Calculations on the gas-phase protolysis Rh(MeCp)(chd) + HCl → Rh(chd)Cl + MeCpH (MeCpH: 1-methylcyclopentadiene, chd: 1,3-cyclohexadiene) with ωB97M-V//ωB97X-D3(BJ) yield a ratio of the Eckart tunneling-corrected to the uncorrected rate constant for the highest TS at 100 °C of 1, a ratio of the Eckart tunneling-corrected to the uncorrected rate constant for the highest TS at 200 °C of 1, a ratio of the Eckart tunneling-corrected to the uncorrected rate constant for the highest TS at 300 °C of 1 and a ratio of the Eckart tunneling-corrected to the uncorrected rate constant for the highest TS at 400 °C of 1.
With ωB97M-V//ωB97X-D3(BJ), we obtain for the gas-phase reaction Si(CH3)3(N(CH3)2) + SiH(NH2)3 → SiH(CH3)3 + Si(NH2)3(N(CH3)2) (second reactant: a molecular model of a hydride on nitride; surface modeled: silicon nitride) a ratio of the Eckart tunneling-corrected to the uncorrected rate constant for the highest TS at 100 °C of 1, a ratio of the Eckart tunneling-corrected to the uncorrected rate constant for the highest TS at 200 °C of 1, a ratio of the Eckart tunneling-corrected to the uncorrected rate constant for the highest TS at 300 °C of 1 and a ratio of the Eckart tunneling-corrected to the uncorrected rate constant for the highest TS at 400 °C of 1.
With ωB97M-V//ωB97X-D3(BJ) (ωB97X-V for some structures), we obtain for WOCl4 + AlH3 → WH(O)Cl3 + AlH2Cl (gas-phase ligand exchange) a ratio of the Eckart tunneling-corrected to the uncorrected rate constant for the highest TS at 100 °C of 1, a ratio of the Eckart tunneling-corrected to the uncorrected rate constant for the highest TS at 200 °C of 1, a ratio of the Eckart tunneling-corrected to the uncorrected rate constant for the highest TS at 300 °C of 1 and a ratio of the Eckart tunneling-corrected to the uncorrected rate constant for the highest TS at 400 °C of 1.
Calculations on the gas-phase ligand-exchange reaction TaBr5 + SiH3N(CH3)2 → Ta(N(CH3)2)Br4 + SiH3Br with ωB97M-V//ωB97X-D3(BJ) yield a ratio of the Eckart tunneling-corrected to the uncorrected rate constant for the highest TS at 100 °C of 1, a ratio of the Eckart tunneling-corrected to the uncorrected rate constant for the highest TS at 200 °C of 1, a ratio of the Eckart tunneling-corrected to the uncorrected rate constant for the highest TS at 300 °C of 1 and a ratio of the Eckart tunneling-corrected to the uncorrected rate constant for the highest TS at 400 °C of 1.
Calculations on the gas-phase reaction SiCl(CH3)3 + SiH(NH2)3 → SiH(CH3)3 + SiCl(NH2)3 (second reactant: a molecular model of a hydride on nitride; surface modeled: silicon nitride) with ωB97M-V//ωB97X-D3(BJ) yield a ratio of the Eckart tunneling-corrected to the uncorrected rate constant for the highest TS at 100 °C of 1, a ratio of the Eckart tunneling-corrected to the uncorrected rate constant for the highest TS at 200 °C of 1, a ratio of the Eckart tunneling-corrected to the uncorrected rate constant for the highest TS at 300 °C of 1 and a ratio of the Eckart tunneling-corrected to the uncorrected rate constant for the highest TS at 400 °C of 1.
With ωB97M-V//ωB97X-D3(BJ), we obtain for the gas-phase ligand exchange Pt(MeCp)(CH3)3 + AlH3 → PtH(MeCp)(CH3)2 + AlH2(CH3) a ratio of the Eckart tunneling-corrected to the uncorrected rate constant for the highest TS at 100 °C of 1.1, a ratio of the Eckart tunneling-corrected to the uncorrected rate constant for the highest TS at 200 °C of 1, a ratio of the Eckart tunneling-corrected to the uncorrected rate constant for the highest TS at 300 °C of 1 and a ratio of the Eckart tunneling-corrected to the uncorrected rate constant for the highest TS at 400 °C of 1.
With ωB97M-V//ωB97X-D3(BJ), we obtain for the gas-phase reaction Hf(CH3)2Cp2 + SiH3OH → Hf(OSiH3)(CH3)2Cp + CpH (second reactant: a molecular model of a lone silanol, in its smallest model; surface modeled: silica) a ratio of the Eckart tunneling-corrected to the uncorrected rate constant for the highest TS at 100 °C of 3, a ratio of the Eckart tunneling-corrected to the uncorrected rate constant for the highest TS at 200 °C of 1.9, a ratio of the Eckart tunneling-corrected to the uncorrected rate constant for the highest TS at 300 °C of 1.5 and a ratio of the Eckart tunneling-corrected to the uncorrected rate constant for the highest TS at 400 °C of 1.4.
With ωB97M-V//ωB97X-D3(BJ), we obtain for the gas-phase reaction Hf(CH3)2Cp2 + SiH3NHSiH3 → Hf(N(SiH3)2)(CH3)Cp2 + CH4 (second reactant: a molecular model of an imide bridge; surface modeled: silicon nitride) a ratio of the Eckart tunneling-corrected to the uncorrected rate constant for the highest TS at 100 °C of 2.5, a ratio of the Eckart tunneling-corrected to the uncorrected rate constant for the highest TS at 200 °C of 1.7, a ratio of the Eckart tunneling-corrected to the uncorrected rate constant for the highest TS at 300 °C of 1.4 and a ratio of the Eckart tunneling-corrected to the uncorrected rate constant for the highest TS at 400 °C of 1.3.
With ωB97M-V//ωB97X-D3(BJ), we obtain for B(CH3)3 + Si2H6 → BH(CH3)2 + CH3SiH2SiH3 (gas-phase ligand exchange) a ratio of the Eckart tunneling-corrected to the uncorrected rate constant for the highest TS at 100 °C of 1, a ratio of the Eckart tunneling-corrected to the uncorrected rate constant for the highest TS at 200 °C of 1, a ratio of the Eckart tunneling-corrected to the uncorrected rate constant for the highest TS at 300 °C of 1 and a ratio of the Eckart tunneling-corrected to the uncorrected rate constant for the highest TS at 400 °C of 1.
With ωB97M-V//ωB97X-D3(BJ), we obtain for Ni(CH2CHCH2)2 + AlCl3 → Ni(CH2CHCH2)Cl + Al(CH2CHCH2)Cl2 (gas-phase ligand exchange) a ratio of the Eckart tunneling-corrected to the uncorrected rate constant for the highest TS at 100 °C of 1, a ratio of the Eckart tunneling-corrected to the uncorrected rate constant for the highest TS at 200 °C of 1, a ratio of the Eckart tunneling-corrected to the uncorrected rate constant for the highest TS at 300 °C of 1 and a ratio of the Eckart tunneling-corrected to the uncorrected rate constant for the highest TS at 400 °C of 1.
With ωB97M-V//ωB97X-D3(BJ), we obtain for the gas-phase ligand exchange SnCl4 + Si2H6 → SnHCl3 + SiH3SiH2Cl a ratio of the Eckart tunneling-corrected to the uncorrected rate constant for the highest TS at 100 °C of 1.1, a ratio of the Eckart tunneling-corrected to the uncorrected rate constant for the highest TS at 200 °C of 1, a ratio of the Eckart tunneling-corrected to the uncorrected rate constant for the highest TS at 300 °C of 1 and a ratio of the Eckart tunneling-corrected to the uncorrected rate constant for the highest TS at 400 °C of 1.
With ωB97M-V//ωB97X-D3(BJ), we obtain for the gas-phase reaction Hf(CH3O)3Cp + Si(NH2)4 → Hf(CH3O)2(NH2)Cp + Si(NH2)3(OCH3) (second reactant: a molecular model of an amino group; surface modeled: silicon nitride) (remark: another of the model's groups binds in the highest saddle, which may lie too low) a ratio of the Eckart tunneling-corrected to the uncorrected rate constant for the highest TS at 100 °C of 1, a ratio of the Eckart tunneling-corrected to the uncorrected rate constant for the highest TS at 200 °C of 1, a ratio of the Eckart tunneling-corrected to the uncorrected rate constant for the highest TS at 300 °C of 1 and a ratio of the Eckart tunneling-corrected to the uncorrected rate constant for the highest TS at 400 °C of 1.
With ωB97M-V//ωB97X-D3(BJ), we obtain for Pt(CH2CHCH2)2 + Al(CH3)3 → Pt(CH2CHCH2)(CH3) + Al(CH2CHCH2)(CH3)2 (gas-phase ligand exchange) a ratio of the Eckart tunneling-corrected to the uncorrected rate constant for the highest TS at 100 °C of 1, a ratio of the Eckart tunneling-corrected to the uncorrected rate constant for the highest TS at 200 °C of 1, a ratio of the Eckart tunneling-corrected to the uncorrected rate constant for the highest TS at 300 °C of 1 and a ratio of the Eckart tunneling-corrected to the uncorrected rate constant for the highest TS at 400 °C of 1.
With ωB97M-V//ωB97X-D3(BJ), we obtain for the gas-phase reaction Hf(CH3O)3Cp + SiF(OH)(OSiH3)2 → Hf(OSiF(OSiH3)2)(CH3O)3 + CpH (second reactant: a molecular model of a silanol beside a fluoride; surface modeled: silica) a ratio of the Eckart tunneling-corrected to the uncorrected rate constant for the highest TS at 100 °C of 2.7, a ratio of the Eckart tunneling-corrected to the uncorrected rate constant for the highest TS at 200 °C of 1.9, a ratio of the Eckart tunneling-corrected to the uncorrected rate constant for the highest TS at 300 °C of 1.6 and a ratio of the Eckart tunneling-corrected to the uncorrected rate constant for the highest TS at 400 °C of 1.4.
With ωB97M-V//ωB97X-D3(BJ), we obtain for the gas-phase reaction Si(CH3)3(NHSi(CH3)3) + SiH(NH2)3 → SiH(CH3)3 + Si(CH3)3(NHSi(NH2)3) (second reactant: a molecular model of a hydride on nitride; surface modeled: silicon nitride) a ratio of the Eckart tunneling-corrected to the uncorrected rate constant for the highest TS at 100 °C of 1, a ratio of the Eckart tunneling-corrected to the uncorrected rate constant for the highest TS at 200 °C of 1, a ratio of the Eckart tunneling-corrected to the uncorrected rate constant for the highest TS at 300 °C of 1 and a ratio of the Eckart tunneling-corrected to the uncorrected rate constant for the highest TS at 400 °C of 1.
Calculations on the gas-phase oxidative-addition pathway from Ru(C6H6) + H2O to RuH(C6H6)(OH) with ωB97M-V//ωB97X-D3(BJ) (ωB97X-V for some structures) yield an Eckart tunnelling correction κ at 100 °C for the highest transition state in the singlet channel of 2.5, an Eckart tunnelling correction κ at 200 °C for the highest transition state in the singlet channel of 1.7, an Eckart tunnelling correction κ at 300 °C for the highest transition state in the singlet channel of 1.5 and an Eckart tunnelling correction κ at 400 °C for the highest transition state in the singlet channel of 1.3.